{"compound": "NiSc4As", "space_group": "No. 11", "method": "DFT (r2SCAN)", "total magnetic moment per atom [μB per atom]": 0.2}